Computed values

| compound | symmetry | functional | formation enthalpy [eV atom⁻¹] |
|---|---|---|---|
| Mn2Ir | #62 | r²SCAN | -0.36 |